Simulation summary

1. O-site vacancy in amorphous quaternary In–Ga–Zn–O, In:Ga:Zn = 1:4:1, 174-atom cell, configuration 4: DD-PBE0 (remark: a learned potential made the glass; not checked against measurements) long-range diffusion barrier relative to the most stable site, q = +2 1.20 eV
2. (111)-oriented silicon in which every top surface atom carries one H atom, etch step (*Si)SiI3 → *SiI + SiI2(g) (SiI2 leaving), 1.15 nm² supercell: HSE06-D3(BJ)//r²SCAN+rVV10 with a CCSD(T) cluster correction (remark: r2SCAN+rVV10 missed its lab check on barriers) kinetic barrier 1.63 eV, effective barrier (largest energy rise from an earlier to a later state along the pathway, including desorption) 1.69 eV
3. the gas-phase dissociation Mo(CO)3(PF3) → Mo(CO)3 + PF3: B2GP-PLYP-D3(BJ)//ωB97X-D3(BJ) (remark: not checked against measurements) bond dissociation energy (BDE) at 0 K 1.56 eV
4. hydroxylated monoclinic HfO2(-111), with 2.3 terminal OH and 2.3 bridging OH per nm², Cl atom (bonded to Zr, and to Hf of the surface; one of 2 alike) of intact adsorbed ZrCl4, coverage 0.76 per nm²: HSE06 ΔSCF on r²SCAN+rVV10 geometries (remark: its lab check passed, but had no case like this; at best metastable, as a reacted form is lower; a bond of the surface opens) Cl 2p3/2 core-electron binding energy (CEBE) from the adsorbate-free substrate's vacuum level on a scale anchored to one measured line 203.71 eV
5. amorphous InGaZnO4, O atom (bonded to 2 In, 1 Ga and 1 Zn; 2.46 Å from the defect) at an O vacancy holding one H (charge -1; as H on metal; the missing O was bonded to 3 In and 1 Ga; nearest metals Ga at 2.0 Å, Ga at 2.2 Å, In at 2.3 Å, In at 2.3 Å and In at 2.9 Å): HSE06 on r²SCAN geometries (remark: such values missed their lab check; a learned potential made the glass; metals trap two of the electrons, and in HSE06 such forms are almost never as stable as charge +1; includes a lasting rearrangement of the glass) ¹⁷O quadrupole coupling C_Q (eQV_zz/h) -2.72 MHz
6. alpha-quartz SiO2 (No. 154), complex of an O vacancy defect and a P dopant on a Si site (Vac_O–P_Si), C1 geometry, q = -1: HSE06 at r²SCAN's lattice average distance between the defect P atom and 2 neighboring O atoms 1.660 angstrom
7. charge-compensated Y/Ga co-doped polar orthorhombic ZrO2 (Pca2_1) with Y on 6.25% and Ga on 6.25% of cation sites and vacancies on 3.12% of O sites, relaxed lattice parameters and positions (zero stress), one Zr28Y2Ga2O62 SQS, no configurational averaging: DFT-HSE06 (remark: not checked against measurements; the polar phase is strongly distorted) calculated E_g (counting any defect levels) 5.21 eV
8. the aqueous cleavage of the Si-N bond of Si(NH2)3-NH2 (a cluster model of silicon nitride) by H3PO4, 3 further explicit waters, etchant at 1 mol/L, a second alternative to the lowest path found, associative path: PBE0-D3(BJ)/SMD//B3LYP-D4 (remark: this method missed its lab check; ωB97M-V's Si-N barriers are far below those from measured etch rates) Gibbs free energy barrier at 25 °C (largest rise from the reactants or any preceding minimum) 45.2 kJ mol⁻¹
9. bare CoSi2(111), ending in a Si-Co-Si trilayer, N atom (bonded to 2 C and Ti) of intact adsorbed Ti(NMe2)4, coverage 0.91 per nm²: r²SCAN+rVV10 nitrogen–carbon bond length 1.45 angstrom, nitrogen–titanium bond length 1.97 angstrom, height along the surface normal, measured from the adsorbate-free slab's topmost heavy atom 3.8 angstrom
10. clean NiAl(110) surface, F atom (bonded to 2 Al of the surface) of reacted SF6 (split into F3S (on Ni) and 3 × F (on Al)), at a coverage of 1.08/nm²: r²SCAN on r²SCAN+rVV10 geometries (remark: other products may be lower) ground-state Bader charge of F -0.93 e, Q_Bader of F (final state, incl. core-hole charge) -0.16 e, ΔN_Bader of the adsorbate (core-hole state minus ground state, overestimates charge transfer) 0.30
11. pristine Mo(110), Mo(C6H6)2 adsorbed on a full inhibitor layer of bis(dimethylamino)dimethylsilane (bound by SiMe2(NMe2)2 → SiC6H17N2* + ½ H2; 2.0 per nm²), 1.54 nm² surface unit cell, gas-phase pressure of 10 Pa: transition-state theory on optB88-vdW//r²SCAN+rVV10 (remark: not checked against measurements; a structure isn't fully relaxed; with estimated vibrations) log10 of the fractional coverage of physisorbed or chemisorbed intact molecules in equilibrium with the gas at 250 °C, not counting reactions -5.6
12. porous organosilicate glass (SiCOH) with two methyl groups to three Si (modelled as Si27C18O45H54), reaction Si-O + H2O → Si-OH + H-O of one molecule with one Si-O bond, at one 1.61 Å bond picked for a low transition state, with the attacked Si bonded to 4 O, and the leaving O to 2 Si at an angle of 133° to the bond, at the transition state: r²SCAN+rVV10 (remark: the glass is a bond-switching model) imaginary frequency ν‡ with the rest of the glass network frozen 646 cm^-1, distance between the attacked Si and the leaving O 1.81 angstrom, r(Si_attacked–O_molecule) 1.82 angstrom, O(molecule)–H(transferred) distance 1.35 angstrom, O(leaving)–H(transferred) distance 1.10 angstrom
13. threefold-coordinated Si atom with one dangling bond and three Si neighbours, near the interface between Al2O3 and Si(001), 0.9 Å into the Si from interface 1, the upper (001) face of Si against Al2O3, total charge 0, reaction: Si-H + HF → Si-F + H2: DFT-r2SCAN (remark: one path at one site in one model; the bonds that change differ from those named; not checked against measurements) ΔE_IS relative to a lone neutral passivated DB and HF gas -0.34 eV, TS energy vs. isolated neutral passivated site + HF(g) 1.46 eV, energy of the final configuration relative to an isolated uncharged passivated centre and one HF molecule in vacuum -0.38 eV, reaction energy from isolated reactants to isolated products -0.91 eV
14. a free-standing (001) film of 6 cation layers cut from β (C2/m) Ga2O3, indexed on a 12.2 × 3.0 × 5.8 Å cell, 2×1 cell, with 2 H2O taken up on each face per 37 Å² cell: one-shot HSE06 on r²SCAN+rVV10 orbitals and geometries (remark: this method missed its lab check; sensitive to the arrangement of H; the k-mesh can miss a band edge) ionisation energy from the bulk band edge (mean of both faces) 7.87 eV
15. CoSi (No. 198), random substitution of silicon by phosphorus, Si-site fraction 12%, overall site fraction 6.2/100: DFT-PBEsol calculated density 6.90 g/cc, relative volume difference from the pristine crystal with the same number of sites (uncertain by 0.5 percentage points or more) -0.4 %
16. amorphous 1:1:2 indium-gallium-zinc oxide, In atom (bonded to 5 O at 2.02 to 2.26 Å), quenched sample no. 5, free of defects: HSE06 on r²SCAN geometries (remark: such values missed their lab check, which had only other elements; a learned potential made the glass) ¹¹⁵In NMR quadrupolar coupling parameter C_Q -391 MHz